First-principles data

* Sr3LaNi4H12 (space group Im-3m): r²SCAN, for the best-conducting or the mean polarisation energy of the lowest plasmon for the best-conducting or the mean polarisation 1.36 eV
* Hf7C5Cl4 (space group P-3m1): r²SCAN, for the best-conducting or the mean polarisation (remark: above a zero of ε1 at 1.90 eV that is too damped to count) energy of the lowest plasmon for the best-conducting or the mean polarisation 21.55 eV
* TiW2O6F3 (space group P3m1), wavelength: 555, thickness: 200: PBEsol, for the best-conducting or the mean polarisation energy of the lowest plasmon for the best-conducting or the mean polarisation 1.41 eV
* Cs3Ge (space group C2), wavelength: 555, thickness: 200: r²SCAN, for the best-conducting or the mean polarisation (remark: above a zero of ε1 at 1.43 eV that is too damped to count) energy of the lowest plasmon for the best-conducting or the mean polarisation 3.73 eV